compound, system, theory, remark, mean reaction energy per molecule [eV], reaction energy of putting back the most weakly held molecule [eV]
bare Ru(0001) surface, "full inhibitor layer of acetic acid (bound by AcOH → C2H3O2* + ½ H2), 7.6 molecules per nm² in a 1.57 nm² surface cell", RPBE//r2SCAN+rVV10, r2SCAN+rVV10 missed its lab check on layers' densities and losses, -0.14, 0.82
"HfO₂ (amorphous, 6.7 surface F per nm²)", "full inhibitor layer of (dimethylamino)trimethylsilane (bound by SiMe3(NMe2) + F* → C2H6N* + SiC3H9F), 2.5 molecules per nm² in a 1.19 nm² surface cell", r2SCAN+rVV10, this method missed its lab check on layers' densities and losses; another form might fill its gaps; one patch of a glass that a learned potential made; the slab has a lower form; this layer may not form, -0.18, -0.06
bare Cu(111) surface, "full inhibitor layer of pivalic acid (bound by tBuCOOH → C5H9O2* + ½ H2), 3.4 molecules per nm² in a 1.48 nm² surface cell", optB88-vdW//r2SCAN+rVV10, r2SCAN+rVV10 missed its lab check on layers' densities and losses, -0.89, -0.83
a-SiO₂ (4.1 Si-CH₃/nm²), "full inhibitor layer of aniline (bound by aniline → C6H6N* + H*, opening a bond of the surface), 2.8 molecules per nm² in a 1.45 nm² surface cell", HSE06-D3(BJ)//r2SCAN+rVV10, r2SCAN+rVV10 missed its lab check on layers' densities and losses; one patch of a glass that a learned potential made; sensitive to the site; the slab may have a lower form; this layer may not form, -0.73, -0.11